Calculated properties

| crystal | system | theory | remark | ΔH_298 with respect to the isolated reactants [kJ mol⁻¹] |
|---|---|---|---|---|
| ligand-exchange intermediate for AlF3(g) + AlI3(g) → AlF2I(g) + AlFI2(g) | singlet, with both the reactant and the product bonds | r2SCAN-D4//ωB97X-D3(BJ) | not checked against measurements | -154.3 |